Calculated properties

PBEsol predicts that Co2 Ni1 Pt1 Ti2 W2 (space group Cmmm) (biaxial ε∥ = +1%, (001) plane) has a volume of 13.3 Å³ per atom.